| Formula | System | Theory | Remark | Result |
|---|---|---|---|---|
| bare GaN(10-10) | Mo atom (in ClMoO2; bonded to 2 O and Cl, and to 2 N and Ga of the surface) of the adsorbed product of the step MoO2Cl2 → MoO2Cl* + Cl*, coverage 1.01 per nm² | r2SCAN+rVV10 | the product may have lower forms | smallest bond length d(Mo–O) 1.66 Å; longest Mo–O bond length 1.78 Å; Mo-Cl bond distance 2.53 Å; minimum Mo–N bond distance to the substrate 1.97 Å; largest Mo(adsorbate)–N(surface) bond distance 2.31 Å; distance from adsorbate Mo to the bonded surface Ga atom 2.62 Å |
| dimerized Si(100)-(2×1) surface saturated with one H atom per dimer atom | MoO2Cl2 adsorbed on a full inhibitor layer of butylphosphonic acid (bound by BuPO3H2 + H* → PC4H10O3* + H2; 5.1 per nm²), less one molecule per cell,, A = 1.18 nm² per cell | transition-state theory on r2SCAN+rVV10 | not checked against measurements; with estimated vibrations | Arrhenius activation energy of molecular desorption at 400 °C 0.83 eV; log₁₀ of the Arrhenius prefactor for desorption of the intact molecule, in s⁻¹, at 400 °C 17.4; log10[k_des,mol (s⁻¹)] at 250 °C 9.3; log10[k_des,mol (s⁻¹)] at 400 °C 11.1; log10[k_des,mol (s⁻¹)] at 550 °C 12.3 |
| reaction Pt(CH3)2(cod)* → Pt(CH3)2* + cod* on Si-terminated PtSi(011) (axes b < a < c) | cod: 1,5-cyclooctadiene | rev-vdW-DF2 | it probably has a faster way to split; DFT didn't follow the whole path; the saddle is mainly another motion than the bond's breaking | Pt-C separation at the saddle point for the dissociating bond 2.30 Å; ν_imag of the transition state (magnitude, slab frozen) 56 cm^-1; net atomic Bader charges summed over the adsorbate in the transition state -0.45 e; change in forward activation energy on including zero-point energy -0.04 eV |
| the transition state of the gas-phase silylation Pt(MeCp)(CH3)3 + SiH2Cl2 → Pt(SiHCl2)(MeCp)(CH3)2 + CH4 | singlet path, step 2 of 2 | ωB97X-D3(BJ) | - | H-C internuclear distance for the bond formed in going from reactants to products 1.85 Å; H-C MBO (bond formed on reaction) 0.21 |
| [In(NH2OH)(OH)(H2O)4]2+ cation in aqueous media | octahedral, singlet, ligand bound by 1 O on N, protonated at amine N; ligand, in any protonation state: hydroxylamine | B3LYP-D4/C-PCM with no outer waters | - | oxygen–hydrogen bond length for the most positive hydrogen 0.973 Å; zero-point energy 406.3 kJ mol⁻¹; CN_In 6 |
| unimolecular decomposition of TiCl3(OAc)(g) to TiCl2(OAc)(g) and Cl(g) | - | B2GP-PLYP-D3(BJ)//ωB97X-D3(BJ) | not checked against measurements | bond dissociation energy (BDE) at 0 K 3.40 eV |
| In-Zn-O in the amorphous phase (In:Zn at. ratio 5:1) | O atom (bonded to 3 In; 3.81 Å from the defect) at an O vacancy holding one H (charge +1; as H on metal; the missing O was bonded to 4 In; nearest metals In at 2.2 Å, In at 2.3 Å, In at 2.5 Å, In at 2.7 Å and Zn at 2.9 Å) | r²SCAN | such values missed their lab check; a learned potential made the glass | C_Q(¹⁷O) 5.43 MHz; ηQ 0.35 |
| clean (2×2)-reconstructed GaN(0001) with gallium adatoms | neutral Ge atom on Ga's site, A = 1.05 nm² per surface cell | RPBE//r2SCAN+rVV10 | r2SCAN+rVV10 missed its lab check; the polar slab has an unscreened field | segregation energy from the fifth atomic layer to an adatom's place (negative if favourable) -1.48 eV; segregation energy from the fifth atomic layer to the top atomic layer (a threefold site) (negative if favourable) -0.50 eV; segregation energy E_seg in the third atomic layer relative to the fifth (negative if favourable) -0.39 eV |